Calculated properties

orthorhombic Cs2C3HO3N3·2H2O (space group No. 44) by r2SCAN => mean Bader atomic volume of cesium 36.3 Å³, mean Bader atomic volume of carbon 4.8 Å³, mean Bader atomic volume of oxygen 18.8 Å³, mean Bader atomic volume of nitrogen 16.2 Å³, mean Bader atomic volume of hydrogen 2.0 Å³
tetragonal NiPdP (space group No. 129) by r2SCAN => mean Bader atomic volume of nickel 9.8 Å³, mean Bader atomic volume of palladium 15.3 Å³, mean Bader atomic volume of phosphorus 13.4 Å³
rhombohedral CdGe3Br8 (space group No. 166) by r2SCAN+rVV10 => mean Bader atomic volume of cadmium 16.9 Å³, mean Bader atomic volume of germanium 17.5 Å³, mean Bader atomic volume of bromine 34.9 Å³
orthorhombic Zr3NiIr2GaAl2 (space group No. 38) by r2SCAN => mean Bader atomic volume of zirconium 13.4 Å³, mean Bader atomic volume of nickel 21.7 Å³, mean Bader atomic volume of iridium 27.2 Å³, mean Bader atomic volume of gallium 16.2 Å³, mean Bader atomic volume of aluminum 9.2 Å³
triclinic CaFeP2O7 (space group No. 2) by r2SCAN+U => mean Bader atomic volume of calcium 12.1 Å³, mean Bader atomic volume of iron 10.0 Å³, mean Bader atomic volume of phosphorus 2.8 Å³, mean Bader atomic volume of oxygen 14.2 Å³
monoclinic V3O4F2 (space group No. 4) by r2SCAN+U => mean Bader atomic volume of vanadium 7.7 Å³, mean Bader atomic volume of oxygen 12.3 Å³, mean Bader atomic volume of fluorine 11.6 Å³
monoclinic Ge13Si18P (space group No. 6) by r2SCAN => mean Bader atomic volume of germanium 22.7 Å³, mean Bader atomic volume of silicon 19.5 Å³, mean Bader atomic volume of phosphorus 25.7 Å³
tetragonal Zr5InSb2 (space group No. 140) by r2SCAN => mean Bader atomic volume of zirconium 18.1 Å³, mean Bader atomic volume of indium 26.0 Å³, mean Bader atomic volume of antimony 30.9 Å³
ScTiGa (space group P4/nmm) by r2SCAN => mean Bader atomic volume of scandium 12.7 Å³, mean Bader atomic volume of titanium 14.9 Å³, mean Bader atomic volume of gallium 29.7 Å³
Sc2RhGeSi (space group C2/m) by r2SCAN => mean Bader atomic volume of scandium 11.5 Å³, mean Bader atomic volume of rhodium 21.3 Å³, mean Bader atomic volume of germanium 26.5 Å³, mean Bader atomic volume of silicon 15.9 Å³
Rb3KBr4 (space group Cmmm) by r2SCAN+rVV10 => mean Bader atomic volume of rubidium 29.4 Å³, mean Bader atomic volume of potassium 22.9 Å³, mean Bader atomic volume of bromine 48.9 Å³
monoclinic Sc4GeTe4 (space group No. 12) by r2SCAN+rVV10 => mean Bader atomic volume of scandium 11.8 Å³, mean Bader atomic volume of germanium 32.8 Å³, mean Bader atomic volume of tellurium 39.7 Å³
trigonal ordered Ba1.5Ca0.5SnO3 (space group No. 164) by r2SCAN => mean Bader atomic volume of barium 25.0 Å³, mean Bader atomic volume of calcium 10.9 Å³, mean Bader atomic volume of tin 24.9 Å³, mean Bader atomic volume of oxygen 15.5 Å³
orthorhombic LaAu10Al2 (space group No. 69) by r2SCAN => mean Bader atomic volume of lanthanum 20.9 Å³, mean Bader atomic volume of gold 21.4 Å³, mean Bader atomic volume of aluminum 5.8 Å³
β-chromic phosphate (space group No. 63) by r2SCAN+U => mean Bader atomic volume of chromium 7.8 Å³, mean Bader atomic volume of phosphorus 2.8 Å³, mean Bader atomic volume of oxygen 12.9 Å³
orthorhombic Li2CaTa2O7 (space group No. 63) by r2SCAN => mean Bader atomic volume of lithium 3.1 Å³, mean Bader atomic volume of calcium 11.7 Å³, mean Bader atomic volume of tantalum 9.0 Å³, mean Bader atomic volume of oxygen 14.6 Å³